First-principles data

| Compound | Symmetry | Case | Functional | Remark | Calculated band gap [eV] |
|---|---|---|---|---|---|
| RbInBiH | No. 156 | keeping the CsInBiH lattice | HSE06 | - | 0.3 |
| Pb2Mn2STe3 | No. 12 | keeping the Pb2Cd2STe3 lattice | LDA | - | 0.3 |
| La4PdAg3 | No. 25 | - | r²SCAN | - | 0.0 |
| ScTiPt | No. 189 | - | HSE06 | - | 0.0 |
| Co3NiAl2 | No. 8 | +1.6% (100) biaxial strain, out-of-plane dimension fixed | HSEsol | - | 0.0 |
| Ca6Mg2CN | No. 123 | at 2 GPa | HSE06 | - | 0.0 |
| Ce3ZnN | No. 123 | keeping the La3ZnN lattice | LDA | - | 0.0 |
| Pd5AuSn3 | No. 193 | at 5 GPa | HSE06 | - | 0.0 |
| Si3C2Ge | No. 8 | (001) biaxial strain, ε = -1.5% | r²SCAN | - | 0.0 |
| PbHgSe2 | No. 62 | - | PBE0 | - | 1.9 |
| trirutile-type lithium hexafluorotitanate | - | at 6 GPa | evGW@r²SCAN | doubtful: differences from other cells or methods may come from unequal k-meshes, smearings or other settings | 11.2 |
| B5AlN4P2 | No. 146 | (0001) biaxial strain, ε = +0.5% | HSE06 | - | 3.3 |
| LiSr2RuO6 | No. 87 | - | HSE06 | - | 0.0 |
| BaSr2RuSb2O6 | No. 156 | - | LAK | - | 0.0 |
| In3Ag2Co2Sb3 | No. 156 | - | LDA (VWN) | - | 0.0 |
| GaAl6Sb4As3 | No. 160 | - | evGW0@r²SCAN | - | 1.3 |
| PdInSn4 | P4/mmm | - | HSE06 | - | 0.0 |
| In2Pd6B | Fm-3m | - | HSE06 | - | 0.0 |
| TcPdO4 | No. 14 | keeping the MnPdO4 lattice | HSE06 | doubtful: a missing or small moment may come from starting with too little spin, or none | 0.0 |
| CoIrPt4Al8 | C2/m | -1.6% biaxial strain in the (010) plane | HSE06 | - | 0.0 |
| Zr5Tl | No. 65 | (010) biaxial strain, ε = +0.8% | r²SCAN | - | 0.0 |
| MgCd3Ga5 | No. 42 | [100], [001] shear strain component = +2.4% | PBEsol | - | 0.0 |
| Ag5PO4F2 | No. 38 | - | PBEsol | - | 0.0 |
| ZrSnSe2Te2 | No. 164 | - | LDA (VWN) | - | 0.0 |